Simulation summary

crystal  space group  functional  E_f [eV/atom]
Mn₄O₇  P1̄  r2SCAN  -2.03
AgCdGaTe₃  Cm  r2SCAN  -0.40